DFT results

crystal; space group; case; functional; remark; pair binding energy (positive when binding is favorable) [eV]
Ru; P63/mmc, hexagonal; Ti_Ru-H_i pair, 96-site supercell, 1.98 Å apart, sharing 4 host neighbours, H beside 5 Ru; r2SCAN; not checked against measurements; 0.171